We ran DFT-HSE06 on a neutral gallium vacancy (4-fold site) in orthorhombic intermetallic Cs2Ga3 in Fmmm, no. 69 (30 atoms per supercell) and found that its calculated HOMO-LUMO energy gap ΔEHL is 0.000 eV.